{"formula": "gaseous In(O)Me", "case": "name: methyloxoindium", "xc": "binary-encounter-Bethe (BEB) theory on G0W0 levels//ωB97X-D3(BJ)", "remark": "this method missed its lab check", "maximum total electron ionization cross section σ_max [Å²]": 9.77}
{"formula": "MgZn3Se4", "sg": "P-43m", "case": "C on Se's site, an ordered alloy", "xc": "HSE", "remark": "a charge may not be stable; the host's gap may be too narrow", "charge-state transition level (3+/+) referenced to the VBM [eV]": 0.24, "charge-state transition level (3+/+) under the CBM [eV]": 2.40, "charge-state transition level (+/0) referenced to the VBM [eV]": 0.66, "charge-state transition level (+/0) under the CBM [eV]": 1.98, "charge-state transition level (0/-) referenced to the VBM [eV]": 0.69, "charge-state transition level (0/-) under the CBM [eV]": 1.95}
{"formula": "Hf at the Σ3 (112)[1-10] symmetric tilt grain boundary in fcc Rh", "case": "one solute atom per 0.71 nm²", "xc": "r²SCAN", "remark": "only its sign was checked against measurements", "solute-induced change in the work of separation per solute atom in the Rice-Wang model, lowest-energy site on either fracture surface (negative = embrittling) [eV]": -0.10, "change in work of separation per area, solute in the most favourable surface site on either side of the fracture [J/m^2]": -0.02}
{"formula": "amorphous Al2O3 film on amorphous InGaZnO4", "case": "Ga atom (bonded to 3 O at 1.79 to 1.83 Å and 1 F at 1.91 Å; bonded to the added F; 0.4 Å into the amorphous InGaZnO4 from the interface) at an O vacancy with added F (charge +1; 0.9 Å into the amorphous Al2O3 from the interface) in a stack", "xc": "PBEsol ΔSCF on HSE06 geometries", "remark": "atoms' shifts narrowly missed their lab check; one small model of the interface; includes a wider rearrangement of the stack; atoms move off their sites", "Ga 2p chemical shift relative to the same atom in the absence of the defect [eV]": 0.47, "contribution of initial-state effects to the gallium 2p XPS shift compared with the same atom without the defect [eV]": 0.35, "ΔEB^final(Ga 2p), screening term only, vs. the same atom without the defect [eV]": 0.12}
{"formula": "clean Ni(111)", "case": "ordered monolayer of the thiol C18H38S (R-SH → RS* + ½ H2, R = octadecyl), 5.5 molecules/nm², 2 per cell", "xc": "rev-vdW-DF2", "remark": "not checked against measurements", "per-molecule reaction energy ΔEr (from the uncoated surface and gaseous reactant, ΔEr < 0 favorable) [eV]": -3.11, "ΔE_rxn per unit area (vs uncoated surface + gas, negative if exothermic) [eV/nm²]": -17.1, "work function of the surface without the monolayer [eV]": 5.36}
{"formula": "gaseous Co(acac)(CO)", "case": "name: (acetylacetonato)(carbonyl)cobalt", "xc": "binary-encounter-Bethe (BEB) theory on G0W0 levels//ωB97X-D3(BJ)", "remark": "not checked against measurements", "electron-impact TICS at 8 eV [Å²]": 0.0105, "electron-impact TICS at 10 eV [Å²]": 0.490, "electron-impact TICS at 12 eV [Å²]": 1.32, "electron-impact TICS at 15 eV [Å²]": 3.03, "electron-impact TICS at 20 eV [Å²]": 7.43, "electron-impact TICS at 30 eV [Å²]": 14.3}
{"formula": "clean amorphous HfO2 after replacing O with 2 F at 0.8 nm⁻²", "case": "recoil ejection of F from the surface, F recoil perpendicular to and away from the surface, site 0.57 Å below the outermost atom, 2 F–Hf surface bonds, cell area 1.19 nm², 0 K", "xc": "r2SCAN molecular dynamics", "remark": "not checked against measurements; a learned potential made the glass", "estimated outward kinetic energy of the ejected F atom after a recoil of 10.75 eV [eV]": 1.92}
{"formula": "amorphous In-Ga-Zn oxide (In:Ga:Zn = 5:1:3)", "case": "nearest metal to an H on metal at interstitial H (charge -1)", "xc": "r2SCAN ΔSCF", "remark": "not checked against measurements; a learned potential made the glass; without the cell's charged background, about 0.2 eV higher per unit of positive charge; some sites include a lasting rearrangement of the glass; most sites probably have a lower form", "In 3d XPS binding-energy shift from the element's average in the defect-free film (mean over 13 In-occupied sites) [eV]": -0.21, "lowest shift in In 3d core-electron binding energy (ΔCEBE) among 13 indium sites, measured from the indium mean in the defect-free film [eV]": -0.49, "highest In 3d core-level shift among 13 In sites, relative to the mean In 3d binding energy of the defect-free film [eV]": 0.07, "In 3d core-level binding energy shift relative to the In average in the defect-free film, averaged over the 3 sites bonded to 4 O and 1 H [eV]": -0.31, "In 3d core-level binding energy shift relative to the In average in the defect-free film, averaged over the 8 sites bonded to 5 O and 1 H [eV]": -0.16, "Zn 2p XPS binding-energy shift from the element's average in the defect-free film (mean over 11 Zn-occupied sites) [eV]": -0.04}
{"formula": "alpha-Al2O3", "sg": "R-3c", "case": "F on O's site next to Hf on Al's site, charge -1, spin 1/2, about C1 symmetry, nucleus: F with 1 Al at 1.76 Å and 1 Hf at 2.11 Å, part of the defect, 2.11 Å from the atom with the most spin", "xc": "HSE", "remark": "in a test radical the isotropic part was over 25% off the all-electron value", "smallest-magnitude principal value of the ¹⁹F hyperfine tensor [MHz]": -1.70, "intermediate-magnitude principal value of the ¹⁹F hyperfine tensor [MHz]": 20.5, "largest-magnitude principal value of the ¹⁹F hyperfine tensor [MHz]": 203, "core-polarisation correction to a_iso(¹⁹F) [MHz]": -40.8}
{"formula": "an O vacancy near the interface of orthorhombic HfO2(100) on amorphous SiO2", "case": "4.4 Å into the amorphous SiO2 from interface 1, at a site bonded to 2 Si", "xc": "HSE", "remark": "one site in one model; not converged with the cell's size; this method missed its lab check", "spacing of the (q/q−1) and (q+1/q) charge transition levels, U_eff = ε(q/q−1) − ε(q+1/q), at q = +1 [eV]": -0.07}
{"formula": "reaction Ru(C6H6)(chd)* + O* → Ru(chd)* + cyclo[CH(O)CHCHCHCHCH]* on Ru(0001) precovered with 7.5 O per nm²", "case": "1.59 nm² cell, chd: 1,3-cyclohexadiene", "xc": "harmonic transition-state theory on optB88-vdW//rev-vdW-DF2", "remark": "the same calculation in rev-vdW-DF2 missed its lab check on clean surfaces' barriers; the path may rise further; only an estimate, as no saddle converged; may be too fast, as any rise to the separated fragments isn't counted", "log10 of the forward rate constant in site⁻¹ s⁻¹ at 200 °C and unit coverages": 3.0, "log10 of the forward rate constant in site⁻¹ s⁻¹ at 300 °C and unit coverages": 4.6, "log10 of the forward rate constant in site⁻¹ s⁻¹ at 400 °C and unit coverages": 5.6}
{"formula": "amorphous oxide of In and Ga in the atomic ratio 3:1", "case": "In atom (bonded to 6 O; 3.75 Å from the defect) at an O vacancy holding one H (charge +1; as H on metal; the missing O was bonded to 4 In; nearest metals In at 2.0 Å, In at 2.2 Å, In at 2.4 Å, In at 2.6 Å and In at 3.3 Å)", "xc": "r²SCAN", "remark": "such values missed their lab check, which had only other elements; a learned potential made the glass", "¹¹⁵In nuclear quadrupole coupling constant (C_Q) [MHz]": 180, "η (EFG)": 0.57}
{"formula": "wurtzite GaN", "case": "H_i–Ca_Ga pair, charge +1, spin 1/2, about C1 symmetry, nucleus: N with 3 Ga at 1.96 to 1.98 Å and 1 Ca at 2.28 Å, with the most spin", "xc": "DD-PBE0 on HSE06 geometries", "a_iso(¹⁴N) [MHz]": 23.5, "axial part b of the ¹⁴N hyperfine interaction (A∥ = a_iso + 2b) [MHz]": 32.8, "¹⁴N NQCC [MHz]": 3.52, "spin density integrated over the atom's Voronoi cell [electrons]": 0.695}
{"formula": "amorphous oxide of In and Ga in the atomic ratio 1:2", "case": "O atom (of a hydroxyl; neighbours Ga at 1.89 Å (which has 5 O), In at 2.22 Å (6 O); H at 0.995 Å; 0.99 Å from the defect) at interstitial H (charge +1; as a hydroxyl; nearest metals Ga at 2.4 Å, Ga at 2.5 Å, In at 2.6 Å, In at 2.9 Å and In at 3.1 Å), spectrum broadened by 1 eV, photon energies calibrated using the experimental ZnO peak", "xc": "r2SCAN with half a core hole", "remark": "such values missed their lab check; a learned potential made the glass", "oxygen K-edge XAS onset (0.25 Mb cross-section threshold) [eV]": 533.30, "O K-edge XAS centroid (528–548 eV) [eV]": 540.45, "photon energy at the only peak of the oxygen K-edge X-ray absorption spectrum [eV]": 541.1}
{"formula": "rutile TiO2", "sg": "P42/mnm, No. 136", "case": "point defect Ir_Ti, spin state with total moment 2 μB for defect charge +1 and 1 μB for defect charge 0", "xc": "DD-r2SCAN", "remark": "depends on the cell's size; the host also self-traps holes; such values missed their lab check", "emission linewidth at 0 K for hole capture by the 0 charge state [eV]": 0.45}
{"formula": "alpha-quartz SiO2", "case": "Sn_Si–F_O pair, spin-polarized, total moment 1 μB at charge state 0 and 0 μB at charge state -1, not the lowest-energy structure but a metastable one at charge state 0", "xc": "HSE", "remark": "it has rearranged away from the named sites; one vibration describes it poorly; such barriers missed their lab check, and real ones can be far lower", "electron capture barrier Eb (classical, CCD, initial charge state q = 0) [eV]": 1.09, "Marcus barrier for conduction-band electron capture by the 0 charge state [eV]": 0.72, "Marcus barrier for valence-band hole capture by the -1 charge state [eV]": 1.26}
{"formula": "SiH2I2 adsorbed on Si-terminated CoSi2(111) precovered with 6.3 I per nm²", "case": "1.12 nm² cell", "xc": "rev-vdW-DF2", "remark": "the layer has a lower arrangement that the search missed", "I–Si bond length in the adsorbate [Å]": 2.46, "Si–H bond length in the adsorbate [Å]": 1.49}
{"formula": "amorphous HfO2 film on amorphous InGa3Zn2O8", "case": "O atom (bonded to 1 H at 0.96 Å, 1 Ga at 1.86 Å and 1 Zn at 2.02 Å; bonded to the added H; 0.4 Å into the amorphous InGa3Zn2O8 from the interface) at Si on Ga's site with added H (charge +2; 1.8 Å into the amorphous InGa3Zn2O8 from the interface) in a stack", "xc": "HSE", "remark": "one small model of the interface; includes a wider rearrangement of the stack", "ground-state intrinsic atomic orbital charge q_IAO of O [e]": -0.85}
{"formula": "low-density amorphous structure of InGaZnO4 at 5.53 grams per cubic centimetre", "case": "O atom (bonded to 2 In and 1 Zn; 3.10 Å from the defect) at an O vacancy holding two H (charge 0; as two H on metals; the missing O was bonded to 3 In and 1 Ga; nearest metals Ga at 1.9 Å, In at 2.3 Å, In at 2.4 Å, In at 2.8 Å and Zn at 3.3 Å)", "xc": "r²SCAN", "remark": "such values missed their lab check; a learned potential made the glass; includes a lasting rearrangement of the glass", "NQCC C_Q for ¹⁷O [MHz]": 4.11, "η (EFG)": 0.25}
{"formula": "4H-SiC(0001) with a monolayer of H bonded atop the surface Si atoms, one per Si", "case": "reaction Si-H* + WF6 → Si-WF5* + HF (ligand exchange on a hydrogen-ended surface), simulation cell of area 0.98 nm²", "xc": "rev-vdW-DF2//r2SCAN+rVV10", "remark": "not checked against measurements; a lower path may exist; on the hexagonally stacked one of this polytype's two terraces", "activation energy from the adsorbed state [eV]": 2.99, "energy of the transition state with respect to the infinitely separated reactants [eV]": 2.79, "reverse energy barrier from the product state before desorption [eV]": 0.42, "overall barrier Eb (biggest climb from any state to a downstream state, up to and including desorption) [eV]": 2.99}
{"formula": "amorphous 5:1:6 indium-gallium-zinc oxide", "case": "O atom (neighbours Zn at 2.00 Å (which has 4 O), In at 2.09 Å (4 O), Zn at 2.11 Å (4 O), In at 2.30 Å (6 O); 2.69 Å from the defect) at an O vacancy (charge +2; the missing O was bonded to 2 In and 2 Zn; nearest metals Zn at 2.1 Å, In at 2.2 Å, In at 2.3 Å, Zn at 2.4 Å and Zn at 3.2 Å), spectrum broadened by 1 eV, photon energies calibrated using the experimental ZnO peak", "xc": "r2SCAN with half a core hole", "remark": "such values missed their lab check; a learned potential made the glass", "oxygen K-edge XAS onset (0.25 Mb cross-section threshold) [eV]": 531.16, "O K-edge XAS centroid (528–548 eV) [eV]": 538.30, "photon energy at the only peak of the oxygen K-edge X-ray absorption spectrum [eV]": 534.2}
{"formula": "a single Ti adatom on Ir(111) under 1.5% of biaxial compression", "xc": "transition-state theory on RPBE with r2SCAN+rVV10's prefactor", "remark": "not checked against measurements", "Γ_hop per path in the easiest direction at 25 °C [s⁻¹]": 2.5e+06, "Γ_hop per path in the easiest direction at 100 °C [s⁻¹]": 4.3e+07, "Γ_hop per path in the easiest direction at 250 °C [s⁻¹]": 1.1e+09, "Γ_hop per path in the easiest direction at 400 °C [s⁻¹]": 6.7e+09}
{"formula": "clean W(110)", "case": "surface W atom (bonded to 10 W, and to Al of the adsorbate; level with the adsorbate-free surface's top heavy atom) beside intact adsorbed AlMe2(OiPr), adsorbed at an areal density of 0.88/nm²", "xc": "PBEsol ΔSCF on r2SCAN+rVV10 geometries", "remark": "its lab check passed, but had no case like this; at best metastable, as a reacted form is lower", "W 4f7/2 BE (vs. EF, one-point calibration to experiment) [eV]": 31.06, "W 4f7/2 BE shift from the substrate signal [eV]": -0.33}
{"formula": "gas-phase ligand exchange YCp3 + AlCl3 → YCp2Cl + AlCpCl2", "xc": "ωB97X-D3(BJ)", "length of the newly formed Y–Cl bond in the first product [Å]": 2.50, "Mayer bond order (MBO) of the newly formed Y–Cl bond in the first product": 0.95, "q_Hirshfeld(Y) in product 1 [e]": 0.59, "r(Al–C) for the bond formed in the second product [Å]": 2.19, "MBO of the newly formed Al–C bond in product 2": 2.18, "q_Hirshfeld(Al) in product 2 [e]": 0.46}